DFT results

formula	space group	theory	remark	highest zone-center phonon [cm⁻¹]
monoclinic TlH<sub>3</sub>Cu<sub>2</sub>S<sub>2</sub>O<sub>10</sub>	C2/m	SevenNet-0 (machine-learned potential)	without LO-TO splitting	3532